Simulation summary

## substrate-free HfO₂ film 8 cation layers thick, cut parallel to the (110) plane of the monoclinic P21/c crystal, with 3 × (O added as a peroxide) on each face per 38 Å² cell
r2SCAN+rVV10 results
remark: not checked against measurements
surface stress component parallel to the 5.25 Å lattice vector (positive = tensile): -3.30 N/m
surface stress σs perpendicular to the 5.25 Å cell vector (negative if compressive): -1.64 N/m
absolute in-plane shear surface stress parallel to the 5.25 Å cell edge: 0.66 N/m

## bare Cu(111) surface, F atom (bonded to 3 Cu of the surface) of reacted ClF (split into F (on Cu) and Cl (on Cu)), coverage 1.14 per nm²
r2SCAN ΔSCF on r2SCAN+rVV10 geometries results
remark: not checked against measurements; other products may be lower
F 1s binding energy plus the adsorbate-free surface's work function minus the 1s binding energy of F bonded to Cl in gaseous ClF: -6.54 eV
F 1s initial-state shift vs. Cl-bound F in ClF(g), adsorbate-free surface work function added: -2.44 eV
final-state term of ΔBE(F 1s) vs. F bonded to Cl in gas-phase ClF, after adding the work function Φ of the adsorbate-free surface: -4.10 eV

## gas-phase dissociative electron attachment e⁻ + RuCpEt → RuEt + Cp⁻
PBE0-D3(BJ)//ωB97X-D3(BJ) results
remark: not checked against measurements; a species has a lower, rearranged form
thermochemical reaction threshold ΔE(0 K): 2.34 eV

## BHCl(ads) on Ir(111)
r2SCAN+rVV10//rev-vdW-DF2 results
remark: the same calculation in rev-vdW-DF2 missed its lab check
formation energy taking BH₃(g), HCl(g) and H₂(g) as reference states: -2.75 eV

## Sc + Ta system (two neutral atoms in free space), lowest electronic state found, relative to the separate atoms
scalar-relativistic LDA results
remark: not checked against measurements
energy relative to the separated atoms at R = 0.3 Å: 8652.9 eV
energy relative to the separated atoms at R = 0.35 Å: 5764.4 eV
energy relative to the separated atoms at R = 0.4 Å: 3941.2 eV
energy relative to the separated atoms at R = 0.45 Å: 2745.5 eV
energy relative to the separated atoms at R = 0.5 Å: 1960.1 eV
energy relative to the separated atoms at R = 0.6 Å: 1069.5 eV

## TiC (titanium carbide) in Fm3̄m, V_Ti–B complex, B next to 4 C, host C displaced off the lattice sites, including the vacancy's formation, B taken from α-rhombohedral B, removed Ti referred to the pure element
r2SCAN+rVV10 on rescaled r2SCAN geometries results
remark: not checked against measurements
energy of solution ΔE_sol (ZPE not included): 5.50 eV

## Ti-doped polar orthorhombic HfO₂ (Pca2₁) with Ti on 6.25% of cation sites, (001) film at 0% biaxial strain, one quasi-random Hf30Ti2O64 cell
r²SCAN results
remark: not checked against measurements
a lattice parameter: 5.242 Å
lattice parameter b: 5.011 Å
lattice parameter c: 5.046 Å

## C in Fd-3m, Rh on C's site, with the pure elements as reservoirs
HSE06 results
remark: a hybrid suits this metal reservoir poorly; not checked against measurements
E_form (EF at midgap): 9.52 eV
lowest-formation-energy charge state at midgap: 1 e
formation energy E_f of the defect with charge +1 for a Fermi level at the top of the valence band: 6.87 eV
formation energy E_f of the defect with charge 0 for a Fermi level at the top of the valence band: 9.80 eV
formation energy E_f of the defect with charge -1 for a Fermi level at the top of the valence band: 14.00 eV

## Ni-Al compound NiAl in Pm3̄m, Ir(Al) center
r2SCAN + defect scattering theory results
remark: not checked against measurements
specific residual resistivity (dilute limit): 10.1 μΩ cm per at.%

## amorphous InGaZnO4 of low density (5.53 g/cm³), Zn atom (bonded to 4 O; 3.53 Å from the defect) at an O vacancy holding two H (charge 0; as two H on metals; the missing O was bonded to 2 In and 1 Zn; nearest metals In at 2.0 Å, Zn at 2.1 Å, In at 2.1 Å, Zn at 3.6 Å and Zn at 3.6 Å)
r²SCAN results
remark: not checked against measurements; a learned potential made the glass; with the core hole its sign may differ
initial-state Zn 1s core-level binding energy shift relative to the Zn average in the defect-free film: 0.33 eV
Zn 1s BE shift (initial state only, same atom, defective minus pristine): -0.05 eV

## gas-phase reaction Ti(NCO)4 → Ti(NCO)3 + NCO
a collision-limit estimate on r2SCAN-D4//PBE0-D3(BJ) results
remark: not checked against measurements
upper bound on log10(k∞/s⁻¹) at 200 °C: -27.0
upper bound on log10(k∞/s⁻¹) at 300 °C: -18.9
upper bound on log10(k∞/s⁻¹) at 400 °C: -13.2

## dissociation of adsorbed Ti(NH₃)I₂ into adsorbed Ti(NH₃)I and I on the N/Ti-terminated TiN(100) surface
optB88-vdW//rev-vdW-DF2 results
remark: the same calculation in rev-vdW-DF2 missed its lab check; the top lies below the separated reactants or products
transition-state energy relative to the adsorbed reactant: 0.60 eV

## the reaction CF4* → CF3* + F* on Rh(111)
RPBE//rev-vdW-DF2 results
transition-state energy relative to the adsorbed reactant: 2.18 eV
energy of the activated complex relative to the reactant in the gas phase: 2.26 eV

## gaseous aluminium triiodide (AlI3), Al atom (bonded to 3 I), isolated molecule
r2SCAN+rVV10 results
bonded Al–I distance: 2.45 Å

## ordered Ga₀.₁₂₅Al₀.₈₇₅N in Cm, As(Al) center, an ordered alloy, on the 2a site with 4 N neighbours at a mean 1.90 Å
HSE06 results
shortest As–N bond length, q = +2: 1.81 Å
off-centre displacement of the As atom at charge +2: 0.00 Å
shortest As–N bond length, q = 0: 1.91 Å
off-centre displacement of the As atom at charge 0: 0.03 Å
shortest As–N bond length, q = -2: 1.99 Å
off-centre displacement of the As atom at charge -2: 0.52 Å

## bare Pnma-NiSi(010) (shortest cell edge along b), Cl atom (bonded to Si) of intact adsorbed SiHCl3, coverage 0.89 per nm²
r2SCAN ΔSCF on r2SCAN+rVV10 geometries results
remark: not checked against measurements; the thin slab distorts; the surface is metastable, as it has a lower form; at best metastable, as a reacted form is lower
Cl 2p3/2 binding energy plus the adsorbate-free surface's work function minus the 2p3/2 binding energy of Cl bonded to Si in gaseous SiHCl₃: -2.67 eV
Cl 2p3/2 initial-state shift vs. Si-bound Cl in SiHCl₃(g), adsorbate-free surface work function added: -0.41 eV
final-state term of ΔBE(Cl 2p3/2) vs. Cl bonded to Si in gas-phase SiHCl₃, after adding the work function Φ of the adsorbate-free surface: -2.26 eV

## β-N₄Si₃, Ptᵢ center, charge 0, atom: N with 3 Si at 1.76 to 1.77 Å and 1 Pt at 2.37 Å, 2.4 Å from the defect
r²SCAN results
net Bader charge on N in the ground state: -2.23 e
change in N Bader charge relative to the perfect crystal: 0.08 e

## gaseous Ru(allyl)I, name: (allyl)iodoruthenium
ωB97M-V//ωB97X-D3(BJ) results
energy of the optimised anion relative to the vertically formed anion: -0.09 eV

## gas-phase dissociation Al(tBu) → Al + tBu
B2GP-PLYP-D3(BJ)//ωB97X-D3(BJ) results
remark: not checked against measurements
bond dissociation energy (BDE) at 0 K: 2.43 eV

## Ir-Al compound IrAl in Pm3̄m, isolated [110] nanowire with a diameter of 0.98 nm, made, 24 atoms per repeat, as Al12Ir12, 300 K, current along the wire
PBEsol on rescaled r2SCAN geometries results
remark: not checked against measurements
conductance in the ballistic limit: 6.83 G₀
ballistic conductance per unit area: 0.697 ×10¹⁵ S/m²
ratio of ballistic conductance per cross-sectional area to that of the bulk: 2.17
fraction of bulk conductivity at the same constant scattering time: 1.37

## perovskite (CaTiO₃)_8 cell with 1 H inserted interstitially and Y occupying 1 of the Ti positions, lowest arrangement found, stress-free, space group P1
r2SCAN+rVV10 results
remark: not checked against measurements
CN_eff(Ti): 5.4
maximum Ti displacement from the ideal position: 0.27 Å
average Y bond length: 2.191 Å
minimum first-shell bond length R_min of Y: 2.166 Å
CN_eff(Y): 6
maximum Y displacement from the ideal position: 0.07 Å

## wurtzite AlN in P6₃mc, Ge(Al) center, charge 0, spin 1/2, about Cs symmetry, nucleus: Ge with 4 N at 1.97 to 2.00 Å, part of the defect and with the most spin
r2SCAN on HSE06 geometries results
remark: this charge is never the stable one; the isotropic part lacks core polarization
⁷³Ge Fermi contact hyperfine interaction: -582 MHz
⁷³Ge anisotropic hf coupling A_aniso (A∥ = A_iso + 2A_aniso): -7.88 MHz

## free-standing (101) slab of nonpolar orthorhombic (Pbcn) ZrO₂ with 8 cation layers, indexed on a 5.0 × 5.6 × 5.2 Å cell, with 3 H2O taken up on each face per 41 Å² cell
r2SCAN+rVV10 results
remark: not checked against measurements; the Pbcn crystal isn't quite a minimum
mean cation–anion bond length in cation layer 1 (numbered from the surface, average of the two faces): 2.117 Å
mean cation–anion bond length in cation layer 2 (numbered from the surface, average of the two faces): 2.122 Å
mean cation–anion bond length in cation layer 3 (numbered from the surface, average of the two faces): 2.105 Å
mean cation–anion bond length in cation layer 4 (numbered from the surface, average of the two faces): 2.107 Å

## alpha-cristobalite SiO₂ (101) surface, single silanol coverage 4.9 /nm², reaction O-H* + AlMe2(OiPr) → O-AlMe(OiPr)* + CH4 (first ligand exchange), 1.63 nm² cell
r2SCAN+rVV10 results
Bader charge of the reacting H atom at the transition state: 0.55 e
Bader charge of the reacting Al atom at the transition state: 2.48 e
Bader charge of the reacting C atom at the transition state: -0.69 e